DFT results

[RPA, on RPBE's structures] Mg2Ag5Sn (P4/mmm), (001) surface, sites: 1: E_ads^RPA(H₂O) = -0.73 eV, E_ads^RPA(NH₃) = -0.99 eV, H₂O adsorption energy minus NH₃ adsorption energy in the random phase approximation = 0.25 eV
[r2SCAN meta-GGA] RhCaSr₂ (No. 62): density = 3.83 g cm⁻³, ΔE vs. competing phases = 24 meV/atom, cohesive energy per atom = 2.99 eV per atom, D(EF) = 0.54 per eV per atom
[r2SCAN+rVV10] PdSbAs (No. 198): compression modulus = 113 GPa
[r2SCAN meta-GGA] Ga₃Fe₂Mn₄(0001) slab (No. 164): adsorption energy E_ads of O at the r2SCAN level = -0.51 eV
[HSEsol] GaPb₁₁Cs₁₂Br₂₄Cl₁₂ (No. 8): cell volume per atom = 36 Å³ per atom
[RPBE] NiSb3 (Im-3), (100) surface: DFT-RPBE adsorption energy E_ads of H = 0.19 eV, energy of adsorption of OH (GGA-RPBE) = 0.25 eV, H adsorption energy minus OH adsorption energy (RPBE) = -0.06 eV
[r2SCAN meta-GGA] BaPtIn2 (Cmcm), (010) surface: surface energy per unit area = 0.6 J m-2
[r2SCAN+rVV10] SnHgRb₂Te₄(110) slab (No. 121) (remark: may be polar): surface energy per unit area = 0.6 J m-2